When BaAu (space group Pm-3m, #221) is calculated with r²SCAN, the transparency bandwidth above the lowest plasmon energy is 0.00 eV, the photon-energy span of the hyperbolic band is 0.00 eV, the CIELAB chroma C*ab is 20, the CIE 1976 lightness (L*) is 68, the CIELAB a* is -8 and the b* color value (+ yellow, − blue) is 19. When SrMo2O6 (space group Fm-3m, #225) is calculated with r²SCAN, the transparency bandwidth above the lowest plasmon energy is 1.24 eV, the photon-energy span of the hyperbolic band is 0.00 eV, the CIELAB chroma C*ab is 81, the CIE 1976 lightness (L*) is 64, the CIELAB a* is 53 and the b* color value (+ yellow, − blue) is 61. We ran r²SCAN on BaN6 (space group P63/m) and found that its transparency bandwidth above the lowest plasmon energy is 8.45 eV, its photon-energy span of the hyperbolic band is 0.29 eV, its CIELAB chroma C*ab is 92, its CIE 1976 lightness (L*) is 74, its CIELAB a* is 17 and its b* color value (+ yellow, − blue) is 90. We ran r²SCAN on BaMo3N6 (space group P6322) and found that its transparency bandwidth above the lowest plasmon energy is 0.14 eV, its photon-energy span of the hyperbolic band is 0.05 eV, its CIELAB chroma C*ab is 7, its CIE 1976 lightness (L*) is 55, its CIELAB a* is 0.00 and its b* color value (+ yellow, − blue) is -7. When Mg2PdB2 (space group P6_3/mmc, #194) is calculated with r²SCAN, the transparency bandwidth above the lowest plasmon energy is 2.00 eV, the photon-energy span of the hyperbolic band is 0.00 eV and the minimum ħω_p over polarizations is 5.20 eV. We ran r²SCAN on Ag2I3Br4 (space group R-3m) and found that its transparency bandwidth above the lowest plasmon energy is 0.60 eV, its photon-energy span of the hyperbolic band is 0.37 eV, its CIELAB chroma C*ab is 5, its CIE 1976 lightness (L*) is 57, its CIELAB a* is 5 and its b* color value (+ yellow, − blue) is 1. We ran r2SCAN+rVV10 on BaCaAc2Te4 (space group R-3m, #166) and found that its transparency bandwidth above the lowest plasmon energy is 1.30 eV, its photon-energy span of the hyperbolic band is 0.00 eV, its CIELAB chroma C*ab is 16, its CIE 1976 lightness (L*) is 39, its CIELAB a* is -5 and its b* color value (+ yellow, − blue) is -16. We ran r2SCAN+rVV10 on SrAgO2 (space group P4/mmm) and found that its transparency bandwidth above the lowest plasmon energy is 0.00 eV, its photon-energy span of the hyperbolic band is 1.75 eV, its CIELAB chroma C*ab is 36, its CIE 1976 lightness (L*) is 59, its CIELAB a* is 28 and its b* color value (+ yellow, − blue) is 22. When PtBr2F (space group Immm) is calculated with r2SCAN+rVV10, the transparency bandwidth above the lowest plasmon energy is 1.39 eV, the photon-energy span of the hyperbolic band is 1.33 eV, the CIELAB chroma C*ab is 9, the CIE 1976 lightness (L*) is 72, the CIELAB a* is 7 and the b* color value (+ yellow, − blue) is 6. We ran r2SCAN+rVV10 on Ca4Hf5N8 (space group P-3m1) and found that its transparency bandwidth above the lowest plasmon energy is 0.00 eV, its photon-energy span of the hyperbolic band is 0.26 eV, its CIELAB chroma C*ab is 36, its CIE 1976 lightness (L*) is 45, its CIELAB a* is 35 and its b* color value (+ yellow, − blue) is -10. When Y2ThSe4 (space group Cmmm, #65) is calculated with r2SCAN+rVV10, the transparency bandwidth above the lowest plasmon energy is 0.00 eV, the photon-energy span of the hyperbolic band is 0.00 eV, the CIELAB chroma C*ab is 22, the CIE 1976 lightness (L*) is 38, the CIELAB a* is 7 and the b* color value (+ yellow, − blue) is -21. We ran r2SCAN+rVV10 on YCCl (space group C2/m, #12) and found that its transparency bandwidth above the lowest plasmon energy is 0.00 eV, its photon-energy span of the hyperbolic band is 2.17 eV, its CIELAB chroma C*ab is 18, its CIE 1976 lightness (L*) is 65, its CIELAB a* is -2 and its b* color value (+ yellow, − blue) is 17. We ran r²SCAN on NaSrHg2 (space group Amm2, #38) and found that its transparency bandwidth above the lowest plasmon energy is 0.00 eV, its photon-energy span of the hyperbolic band is 0.00 eV, its CIELAB chroma C*ab is 17, its CIE 1976 lightness (L*) is 83, its CIELAB a* is 1 and its b* color value (+ yellow, − blue) is 17. We ran r2SCAN+rVV10 on CaInSe (space group P4/nmm) and found that its transparency bandwidth above the lowest plasmon energy is 0.00 eV, its photon-energy span of the hyperbolic band is 1.20 eV, its CIELAB chroma C*ab is 29, its CIE 1976 lightness (L*) is 75, its CIELAB a* is 0.00 and its b* color value (+ yellow, − blue) is 29. When Tl2Nb3S6 (space group R32, #155) is calculated with r2SCAN+rVV10, the transparency bandwidth above the lowest plasmon energy is 0.48 eV, the photon-energy span of the hyperbolic band is 0.30 eV, the CIELAB chroma C*ab is 7, the CIE 1976 lightness (L*) is 63, the CIELAB a* is -3 and the b* color value (+ yellow, − blue) is -7. We ran r²SCAN on KRa3F6 (space group R-3m, #166) and found that its transparency bandwidth above the lowest plasmon energy is 8.62 eV, its photon-energy span of the hyperbolic band is 1.07 eV, its CIELAB chroma C*ab is 38, its CIE 1976 lightness (L*) is 47, its CIELAB a* is -22 and its b* color value (+ yellow, − blue) is 31.